Simulation summary

## MnPd<sub>6</sub>Pt<sub>2</sub> in C2/m
r2SCAN meta-GGA results
mean atoms-in-molecules (AIM) basin volume for Mn: 10.2 Å3
mean atoms-in-molecules (AIM) basin volume for Pd: 14.9 Å3
mean atoms-in-molecules (AIM) basin volume for Pt: 17.5 Å3

## Sr<sub>5</sub>LaZn<sub>6</sub> in Cmmm
r2SCAN meta-GGA results
mean atoms-in-molecules (AIM) basin volume for Sr: 21.8 Å3
mean atoms-in-molecules (AIM) basin volume for La: 27.2 Å3
mean atoms-in-molecules (AIM) basin volume for Zn: 34.7 Å3

## Fe3Co in R-3m
r2SCAN meta-GGA results
mean atoms-in-molecules (AIM) basin volume for Fe: 11.3 Å3
mean atoms-in-molecules (AIM) basin volume for Co: 11.8 Å3

## RaCe2CoS5 in I4/mcm
r2SCAN meta-GGA results
mean atoms-in-molecules (AIM) basin volume for Ra: 29.1 Å3
mean atoms-in-molecules (AIM) basin volume for Ce: 19.6 Å3
mean atoms-in-molecules (AIM) basin volume for Co: 12.7 Å3
mean atoms-in-molecules (AIM) basin volume for S: 26.9 Å3

## W<sub>2</sub>N (ditungsten nitride) in P6<sub>3</sub>/mmc
r2SCAN meta-GGA results
mean atoms-in-molecules (AIM) basin volume for W: 13.7 Å3
mean atoms-in-molecules (AIM) basin volume for N: 8.9 Å3

## Mg5Au6Al in Immm
r2SCAN meta-GGA results
mean atoms-in-molecules (AIM) basin volume for Mg: 5.7 Å3
mean atoms-in-molecules (AIM) basin volume for Au: 28.5 Å3
mean atoms-in-molecules (AIM) basin volume for Al: 7.5 Å3

## La4Co2Ag5 in P2/m
r2SCAN meta-GGA results
mean atoms-in-molecules (AIM) basin volume for La: 23.4 Å3
mean atoms-in-molecules (AIM) basin volume for Co: 18.8 Å3
mean atoms-in-molecules (AIM) basin volume for Ag: 26.5 Å3

## KTeF<sub>5</sub> (potassium pentafluorotellurate) in Pbcm
r2SCAN meta-GGA results
mean atoms-in-molecules (AIM) basin volume for K: 18.8 Å3
mean atoms-in-molecules (AIM) basin volume for Te: 18.2 Å3
mean atoms-in-molecules (AIM) basin volume for F: 16.0 Å3

## NbO<sub>2</sub> (niobium dioxide) in C2
r2SCAN meta-GGA results
mean atoms-in-molecules (AIM) basin volume for Nb: 11.0 Å3
mean atoms-in-molecules (AIM) basin volume for O: 13.8 Å3

## CaSn in Cmcm
r2SCAN meta-GGA results
mean atoms-in-molecules (AIM) basin volume for Ca: 16.2 Å3
mean atoms-in-molecules (AIM) basin volume for Sn: 44.4 Å3

## Bi<sub>2</sub>GeTe<sub>4</sub> in R-3m
r2SCAN+rVV10 results
mean atoms-in-molecules (AIM) basin volume for Bi: 27.1 Å3
mean atoms-in-molecules (AIM) basin volume for Ge: 20.4 Å3
mean atoms-in-molecules (AIM) basin volume for Te: 38.2 Å3

## Cs<sub>2</sub>TlAlF<sub>6</sub> in Fm-3m
r2SCAN meta-GGA results
mean atoms-in-molecules (AIM) basin volume for Cs: 33.5 Å3
mean atoms-in-molecules (AIM) basin volume for Tl: 26.5 Å3
mean atoms-in-molecules (AIM) basin volume for Al: 3.0 Å3
mean atoms-in-molecules (AIM) basin volume for F: 14.7 Å3

## La<sub>4</sub>Ag<sub>2</sub>Au<sub>5</sub> in P2/m
r2SCAN meta-GGA results
mean atoms-in-molecules (AIM) basin volume for La: 22.5 Å3
mean atoms-in-molecules (AIM) basin volume for Ag: 24.3 Å3
mean atoms-in-molecules (AIM) basin volume for Au: 28.3 Å3

## K<sub>2</sub>Ni(CO<sub>3</sub>)<sub>2</sub>·4H<sub>2</sub>O in P2<sub>1</sub>/c
r2SCAN+U+rVV10 results
mean atoms-in-molecules (AIM) basin volume for K: 18.9 Å3
mean atoms-in-molecules (AIM) basin volume for Ni: 8.9 Å3
mean atoms-in-molecules (AIM) basin volume for H: 1.6 Å3
mean atoms-in-molecules (AIM) basin volume for C: 3.4 Å3
mean atoms-in-molecules (AIM) basin volume for O: 15.9 Å3

## BaTi<sub>3</sub>Nb<sub>4</sub>O<sub>17</sub> in Cmcm
r2SCAN meta-GGA results
mean atoms-in-molecules (AIM) basin volume for Ba: 25.9 Å3
mean atoms-in-molecules (AIM) basin volume for Ti: 7.0 Å3
mean atoms-in-molecules (AIM) basin volume for Nb: 9.0 Å3
mean atoms-in-molecules (AIM) basin volume for O: 13.6 Å3

## La<sub>2</sub>GaAl<sub>3</sub> in Pmm2
r2SCAN meta-GGA results
mean atoms-in-molecules (AIM) basin volume for La: 25.0 Å3
mean atoms-in-molecules (AIM) basin volume for Ga: 31.9 Å3
mean atoms-in-molecules (AIM) basin volume for Al: 23.2 Å3

## Pu<sub>2</sub>Pt<sub>4</sub>GaSi<sub>3</sub> in P-4m2
r2SCAN meta-GGA results
mean atoms-in-molecules (AIM) basin volume for Pu: 19.9 Å3
mean atoms-in-molecules (AIM) basin volume for Pt: 22.5 Å3
mean atoms-in-molecules (AIM) basin volume for Ga: 12.5 Å3
mean atoms-in-molecules (AIM) basin volume for Si: 11.9 Å3

## Zn2Ga4Al in R-3m
r2SCAN meta-GGA results
mean atoms-in-molecules (AIM) basin volume for Zn: 16.5 Å3
mean atoms-in-molecules (AIM) basin volume for Ga: 17.9 Å3
mean atoms-in-molecules (AIM) basin volume for Al: 14.4 Å3

## SrPd<sub>2</sub>Au<sub>4</sub> in I4/mmm
r2SCAN meta-GGA results
mean atoms-in-molecules (AIM) basin volume for Sr: 16.6 Å3
mean atoms-in-molecules (AIM) basin volume for Pd: 16.9 Å3
mean atoms-in-molecules (AIM) basin volume for Au: 20.9 Å3

## NdPtGe2 in Immm
r2SCAN meta-GGA results
mean atoms-in-molecules (AIM) basin volume for Nd: 19.6 Å3
mean atoms-in-molecules (AIM) basin volume for Pt: 23.0 Å3
mean atoms-in-molecules (AIM) basin volume for Ge: 19.1 Å3

## FeScO<sub>3</sub> in Pnma
r2SCAN+U results
mean atoms-in-molecules (AIM) basin volume for Fe: 7.3 Å3
mean atoms-in-molecules (AIM) basin volume for Sc: 8.5 Å3
mean atoms-in-molecules (AIM) basin volume for O: 11.9 Å3

## AcNbVO<sub>6</sub> in C2
r2SCAN+U results
mean atoms-in-molecules (AIM) basin volume for Ac: 22.5 Å3
mean atoms-in-molecules (AIM) basin volume for Nb: 8.9 Å3
mean atoms-in-molecules (AIM) basin volume for V: 6.8 Å3
mean atoms-in-molecules (AIM) basin volume for O: 14.6 Å3

## Mg2Ni in I4/mmm
r2SCAN meta-GGA results
mean atoms-in-molecules (AIM) basin volume for Mg: 7.6 Å3
mean atoms-in-molecules (AIM) basin volume for Ni: 34.3 Å3

## CaLaBiO in P4/nmm
r2SCAN+rVV10 results
mean atoms-in-molecules (AIM) basin volume for Ca: 15.4 Å3
mean atoms-in-molecules (AIM) basin volume for La: 20.4 Å3
mean atoms-in-molecules (AIM) basin volume for Bi: 52.5 Å3
mean atoms-in-molecules (AIM) basin volume for O: 13.4 Å3

## CsLiPb<sub>2</sub>Br<sub>6</sub> in R3
r2SCAN+rVV10 results
mean atoms-in-molecules (AIM) basin volume for Cs: 40.4 Å3
mean atoms-in-molecules (AIM) basin volume for Li: 4.3 Å3
mean atoms-in-molecules (AIM) basin volume for Pb: 25.8 Å3
mean atoms-in-molecules (AIM) basin volume for Br: 42.0 Å3

## Cs<sub>2</sub>Pr<sub>2</sub>ZrSe<sub>6</sub> in C2/m
r2SCAN+rVV10 results
mean atoms-in-molecules (AIM) basin volume for Cs: 38.7 Å3
mean atoms-in-molecules (AIM) basin volume for Pr: 20.7 Å3
mean atoms-in-molecules (AIM) basin volume for Zr: 13.8 Å3
mean atoms-in-molecules (AIM) basin volume for Se: 38.8 Å3

## InNbTe2 in P-6m2
r2SCAN+rVV10 results
mean atoms-in-molecules (AIM) basin volume for In: 33.9 Å3
mean atoms-in-molecules (AIM) basin volume for Nb: 15.7 Å3
mean atoms-in-molecules (AIM) basin volume for Te: 32.2 Å3

## EuCo<sub>9</sub>Si<sub>2</sub> in I4<sub>1</sub>/amd
r2SCAN meta-GGA results
mean atoms-in-molecules (AIM) basin volume for Eu: 16.6 Å3
mean atoms-in-molecules (AIM) basin volume for Co: 12.1 Å3
mean atoms-in-molecules (AIM) basin volume for Si: 11.6 Å3

## G-phase Hf<sub>6</sub>Co<sub>16</sub>Si<sub>7</sub>
r2SCAN meta-GGA results
mean atoms-in-molecules (AIM) basin volume for Hf: 13.8 Å3
mean atoms-in-molecules (AIM) basin volume for Co: 12.0 Å3
mean atoms-in-molecules (AIM) basin volume for Si: 12.2 Å3

## Y<sub>3</sub>PdPt<sub>2</sub>In<sub>3</sub> in P-62m
r2SCAN meta-GGA results
mean atoms-in-molecules (AIM) basin volume for Y: 15.4 Å3
mean atoms-in-molecules (AIM) basin volume for Pd: 22.5 Å3
mean atoms-in-molecules (AIM) basin volume for Pt: 29.1 Å3
mean atoms-in-molecules (AIM) basin volume for In: 22.6 Å3

## C<sub>22</sub>H<sub>32</sub>Na<sub>2</sub>O<sub>16</sub> in P-1
r2SCAN+rVV10 results
mean atoms-in-molecules (AIM) basin volume for Na: 8.1 Å3
mean atoms-in-molecules (AIM) basin volume for H: 3.5 Å3
mean atoms-in-molecules (AIM) basin volume for C: 10.3 Å3
mean atoms-in-molecules (AIM) basin volume for O: 18.2 Å3

## CaYPt<sub>2</sub>In<sub>4</sub> in Amm2
r2SCAN meta-GGA results
mean atoms-in-molecules (AIM) basin volume for Ca: 14.0 Å3
mean atoms-in-molecules (AIM) basin volume for Y: 17.0 Å3
mean atoms-in-molecules (AIM) basin volume for Pt: 27.4 Å3
mean atoms-in-molecules (AIM) basin volume for In: 23.2 Å3